a (001)-oriented CePtSi2 surface [Cmcm, No. 63] was studied in r²SCAN, where its WF equals 3.92 eV.

Within r2SCAN+rVV10, a (103)-oriented CaY2O2 surface [I4/mmm, No. 139] is found to have a WF of 2.99 eV.

As measured, Ti3SiC2 (P63/mmc) has a work function of 5.07 eV. The (10-10) surface of Ti3SiC2 [P63/mmc] was studied in r²SCAN, where its WF equals 4.01 eV.

Within PBEsol, a (100)-oriented Sr2Au3Bi surface [P21/m, No. 11] is found to have a WF of 2.50 eV.

Within r2SCAN+rVV10, a (11-20)-oriented AcGaN surface [R-3m, No. 166] is found to have a WF of 3.00 eV.

a (113)-oriented Pd8In2Sb surface [P4/mmm, No. 123] was studied in r²SCAN, where its WF equals 4.72 eV.

Within r²SCAN, the (110) surface of LaIrGe2 [Cmcm] is found to have a WF of 3.19 eV.

The (01-12) surface of Al2Ti5N3 [R-3m] was studied in r²SCAN, where its WF equals 3.76 eV.

a (112)-oriented Zr4AlGe surface [I422, No. 97] was studied in r²SCAN, where its WF equals 3.48 eV.

Within r²SCAN, a (103)-oriented ZrNi2Si2 surface [I4/mmm, No. 139] (NM calculation) is found to have a WF of 4.44 eV.

a (21-32)-oriented ScHf3 surface [P63/mmc, No. 194] was studied in r²SCAN, where its WF equals 3.35 eV.

Within r²SCAN, a (130)-oriented SrIr4B4 surface [P42/n, No. 86] is found to have a WF of 4.32 eV.